First-principles data

harmonic transition-state theory on rev-vdW-DF2 run on the reaction HF* → F* + H* on Ru(0001) precovered with 11.8 F per nm², 1.02 nm² cell (remark: this method missed its lab check on clean surfaces' barriers) finished: log10 of the reverse reaction rate per site in s⁻¹ at unit coverages and 300 °C = 8.0, log10 of the reactive uptake coefficient at 300 °C, excluding site blocking by the layer = -11.2
harmonic transition-state theory on RPBE//rev-vdW-DF2 run on HCOOH* → HCO* + OH* on CO-precovered Ir(111) (7.8 CO/nm²), 1.03 nm² surface supercell (remark: the layer rearranges into a higher form than its reference, and a lower one may exist) finished: log10 of the reverse reaction rate per site in s⁻¹ at unit coverages and 300 °C = 9.7
harmonic transition-state theory on RPBE//rev-vdW-DF2 run on dissociation of adsorbed SiCl4 into SiCl3* and Cl* on the Ru/Si-terminated (110) surface of CsCl-type RuSi at an extra Si precoverage of 14.4 nm⁻², 0.97 nm² surface supercell (remark: the surface itself rearranges; DFT didn't follow the whole path) finished: log10 of the reverse reaction rate per site in s⁻¹ at unit coverages and 300 °C = -2.9
harmonic transition-state theory on RPBE//rev-vdW-DF2 run on SiFI3(ads) → SiI3(ads) + F(ads) on hexagonal MoSi2(10-11) (Si termination) (remark: the surface itself rearranges; an adsorbate has partly split) finished: log10 of the reverse reaction rate per site in s⁻¹ at unit coverages and 300 °C = -0.1
harmonic transition-state theory on optB88-vdW//rev-vdW-DF2 run on the reaction Rh(Cp)* → Rh(cyclo[CCHCHCHCH])* + H* on Rh(111) (remark: the same calculation in rev-vdW-DF2 missed its lab check on barriers; an adsorbate's ring lies on the surface, and has nearly left its metal) finished: log10 of the reverse reaction rate per site in s⁻¹ at unit coverages and 300 °C = 3.9